First-principles data

With r²SCAN, we obtain for Cs2CuMnI5Cl (Fmm2) a mean I NN distance of 2.628 Å.